{"formula": "ordered H2Cd0.5Zn0.5O2", "sg": "P2/m, no. 10", "case": "aluminum at the zinc position (Al(Zn)), 1 out of 4", "xc": "DFT (LDA)", "calculated largest gap near E_F [eV]": 1.862, "calculated highest occupied to lowest unoccupied eigenvalue gap [eV]": 0.000}